DFT results

Calculations on HfSSe in P3m1 with DFT-LDA yield a theoretical E_g of 0.46 eV.